DFT results

Calculations on the etch step (*O)SiF3 + Cl2(g) → *OCl + SiClF3(g) (Cl2 breaking the last Si-O back bond; once the site has reacted with 2 HF) on α-cristobalite SiO2(101) with 4.9 NH2 per nm² (1.63 nm² cell) with transition-state theory on HSE06-D3(BJ)//r2SCAN+rVV10 (remark: r2SCAN+rVV10 missed its lab check on barriers; a lower path may exist; the surface is metastable, as it has a lower form) yield a base-10 logarithm of the reaction rate in s⁻¹ per unoccupied site, starting from the gaseous reactant at 1 Torr and 25 °C of -48.7, a base-10 logarithm of the reaction rate in s⁻¹ per unoccupied site, starting from the gaseous reactant at 1 Torr and 250 °C of -27.0, a base-10 logarithm of the reaction rate in s⁻¹ per unoccupied site, starting from the gaseous reactant at 1 Torr and 600 °C of -15.3, a log10 of the forward rate constant (s⁻¹) at 25 °C, starting from the adsorbed reactant of -44.4, a log10 of the forward rate constant (s⁻¹) at 250 °C, starting from the adsorbed reactant of -20.1 and a log10 of the forward rate constant (s⁻¹) at 600 °C, starting from the adsorbed reactant of -7.2. Calculations on the recoil ejection of F from the surface of fluorinated monoclinic HfO2(001), with 7.6 bridging F per nm², then modified (O replaced by 2 F: 5.7 per nm²) (kick along the outward normal to the F atom, which has 3 F-Hf bonds to the surface and lies 2.37 Å below the highest atom, 1.06 nm² cell at 0 K, one trajectory after a recoil of 16.62 eV) with r2SCAN molecular dynamics yield an atomic-sphere-projected spin magnetic moment of the fluorine at 4.18 fs into the trajectory of 0.00 μB, an atomic-sphere-projected spin magnetic moment of the fluorine at 8.55 fs into the trajectory of 0.00 μB, an atomic-sphere-projected spin magnetic moment of the fluorine at 12.65 fs into the trajectory of 0.00 μB, an atomic-sphere-projected spin magnetic moment of the fluorine at 18.45 fs into the trajectory of 0.00 μB, an atomic-sphere-projected spin magnetic moment of the fluorine at 25.92 fs into the trajectory of 0.00 μB and an atomic-sphere-projected spin magnetic moment of the fluorine at 34.25 fs into the trajectory of 0.00 μB. With DD-PBE0 on HSE06 geometries, we obtain for Li on Zn's site next to Mg on Zn's site in wurtzite ZnO in P63mc (charge 0, spin 1/2, about Cs symmetry, nucleus: Zn with 4 O at 1.94 to 2.01 Å, 2.01 Å from the atom with the most spin, mean of 2 alike) a zinc-67 nuclear quadrupole coupling constant (NQCC) of 17.7 MHz and a ∫(ρ↑ − ρ↓) dV over the atom's Voronoi cell of 0.008 electrons. With PBEsol on rescaled r2SCAN geometries, we obtain for an interstitial hydrogen atom paired with a substitutional phosphorus atom on the molybdenum site in molybdenum (Mo) in Im-3m (supercell with 108 lattice sites) (remark: not checked against measurements; may not be converged with the k-mesh; only an order of magnitude, with no vibrational entropy) a log₁₀ Keq for the pairing reaction X + Y ⇌ XY at 100 °C (dilute limit, concentrations normalized per host atom) of 1.9 and a log₁₀ Keq for the pairing reaction X + Y ⇌ XY at 400 °C (dilute limit, concentrations normalized per host atom) of 1.6. With rev-vdW-DF2, we obtain for the band of the bend of OH bonded to Ga and In (the lower in wavenumber of 2 such; one mode per cell) at the reacting site after the step O-H* + SiH3(NiPr2) → O-SiH3* + HNiPr2 on amorphous InGaZnO4 with 6.9 OH per nm² (1.2 nm² cell) (remark: not checked against measurements; one small patch, and a learned potential made the glass; the product may have lower forms; less sure, as it couples to atoms that were held) an infrared intensity per cell for polarization perpendicular to the surface of 7.2 km/mol. Calculations on Pt on Ta's site in ferroelectric LiTaO3 in R3c with DD-RSH-CAM yield a minimum Pt–O interatomic distance in charge state +3 of 1.93 angstrom, a displacement of Pt from the lattice site in charge state +3 of 0.15 angstrom, a minimum Pt–O interatomic distance in charge state +2 of 1.95 angstrom, a displacement of Pt from the lattice site in charge state +2 of 0.19 angstrom, a minimum Pt–O interatomic distance in charge state +1 of 1.93 angstrom and a displacement of Pt from the lattice site in charge state +1 of 0.15 angstrom. Calculations on CH3CH(CH3)OH on the (111) surface of rhodium precovered with 6.0 chlorine atoms per nm² (1.01 nm² surface supercell) with optB88-vdW//rev-vdW-DF2 (remark: the same calculation in rev-vdW-DF2 missed its lab check on clean surfaces) yield an E_ads (negative if bound) of -1.01 eV and an adsorption energy difference from the bare surface (positive if weaker) of -0.12 eV. Calculations on SiH2I2(ads) → SiH2I(ads) + I(ads) on Si-terminated NbSi2(10-12) at an I precoverage of 5.2 nm⁻² (1.53 nm² surface supercell) with harmonic transition-state theory on r2SCAN+rVV10//rev-vdW-DF2 (remark: the same calculation in rev-vdW-DF2 missed its lab check on clean surfaces' barriers; a lower path, on which other bonds change too, may exist) yield a log10 of the probability of reaction per impinging gas molecule at 300 °C, provided the layer does not block it of -9.7. With r2SCAN, we obtain for oxygen interstitial near the heterointerface of an amorphous HfO2 film on amorphous In3GaZn2O8 (located 1.0 Å from interface 1 within a-HfO2, at q = +2 bonded to 2 Hf + 1 O + 1 Zn, at q = -2 bonded to 1 Hf + 1 In + 1 Zn) (remark: one site in one model; includes a wider rearrangement of the stack; the defect moves or rebonds away from this site; not converged with the cell's size; the same calculation in HSE06 missed its lab check) an effective correlation energy U for defect charge q = +1 of 0.87 eV. With r2SCAN, we obtain for N interstitial at the Si-core 30° basal Shockley partial dislocation in carborundum (SiC) in P6_3mc (4H polytype, Burgers vector 1/3⟨1-100⟩, line along ⟨11-20⟩, glide plane (0001), core structure: glide set, with its core atoms paired along the line, one defect per 12.3 Å of line) (remark: this method missed its lab check in Si) a binding energy to the dislocation (positive = attractive) for a mid-gap Fermi level, charge state +1 at the core and 0 in the bulk of 2.07 eV, a binding energy to the dislocation in charge state +1 (positive = attractive) of 2.80 eV, a binding energy to the dislocation in charge state 0 (positive = attractive) of 1.75 eV and a binding energy to the dislocation in charge state -1 (positive = attractive) of 2.00 eV. Calculations on a La_Zr-Nb_Zr pair in monoclinic zirconium(IV) oxide (charge +1, spin 1/2, about C1 symmetry, nucleus: Zr with 7 O at 2.01 to 2.50 Å, 2.21 Å from the atom with the most spin) with HSE06 (remark: a lower, rearranged state exists; the isotropic part is numerically unsure by about 3 MHz; the isotropic part lacks core polarization) yield a ⁹¹Zr hyperfine interaction tensor eigenvalue closest to zero of 14.4 MHz, an intermediate-magnitude principal value of the ⁹¹Zr hyperfine tensor of 16.7 MHz and a largest-magnitude principal value of the ⁹¹Zr hyperfine tensor of 18.1 MHz. With ωB97M-V//ωB97X-D3(BJ), we obtain for the gas-phase conversion of SiBr(NH2)3 to Si(NH2)4 via protonolysis by NH3 with release of HBr a κ_Eckart (highest TS, 100 °C) of 1, a κ_Eckart (highest TS, 200 °C) of 1, a κ_Eckart (highest TS, 300 °C) of 1 and a κ_Eckart (highest TS, 400 °C) of 1. Calculations on a Nb_Ti-V_Ti pair in α-titanium (in the lowest-energy configuration along its migration path) with RPBE (remark: a rival form or path lies close; the same calculation in PBEsol missed its lab check) yield an algebraically smallest eigenvalue of Pij, the elastic dipole tensor (positive if the crystal expands) of -4.3 eV, a P2, elastic dipole tensor eigenvalue with P1 ≤ P2 ≤ P3 (positive for expansion) of -4.1 eV and a highest principal component of the elastic dipole tensor, P_max (positive for expansion of the host) of -3.0 eV. With r2SCAN ΔSCF on r2SCAN+rVV10 geometries, we obtain for a surface Cu atom (bonded to H and O; 1.1 Å below the adsorbate-free surface's top heavy atom; one of 3 alike) beside reacted trisilylamine (split into H8NSi3 (on Cu and O) and H (on Cu)) on bare Cu2O(111) (coverage 0.81 per nm²) (remark: its lab check passed, but had no case like this; another termination may be more stable; the surface is metastable, as it has a lower form; its calibration, in a metal, may not carry over; other products may be lower; less sure for a transition metal in a compound) a Cu 2p3/2 core ionization energy (relative to the vacuum level of the surface with no adsorbate, calibrated using one experimental peak) of 938.02 eV. With PW6B95-D3(BJ)//ωB97X-D3(BJ), we obtain for the gas-phase conversion of BF2CH3 to BF3 via protonolysis by HF with release of CH4 a molar reaction enthalpy ΔrH at T = 298 K of -128.8 kJ/mol. With r2SCAN, we obtain for an O atom (bonded to 3 Ga; 2.07 Å from the defect) at an O vacancy (charge 0; the missing O was bonded to 3 Ga; nearest metals Ga at 1.5 Å, Ga at 1.6 Å, Ga at 2.3 Å, Ga at 3.4 Å and Ga at 3.4 Å) in amorphous gallium zinc oxide with an atomic Ga:Zn ratio of 5:1 (remark: such values missed their lab check; a learned potential made the glass) a ¹⁷O C_Q of 5.78 MHz and an electric field gradient asymmetry parameter of 0.71.